Simulation summary

1. gas-phase dissociative electron attachment e⁻ + Ru(NH2)(hfac)(CO)2 → Ru(NH2)(CO)2⁻ + hfac, hfac: hexafluoroacetylacetonato: r2SCAN-D4//ωB97X-D3(BJ) (remark: not checked against measurements) thermochemical reaction threshold ΔE(0 K) 1.69 eV
2. Ta solute at the Σ9(114)[1-10] STGB in fcc Ir, one solute atom per 1.25 nm²: RPBE (remark: only its sign in r2SCAN was checked against measurements; the parted cell's thin grains changed as it relaxed) change in ideal work of separation per segregant atom, Rice-Wang thermodynamic model, segregant at its most favourable site on either fracture surface (negative if embrittling) 0.10 eV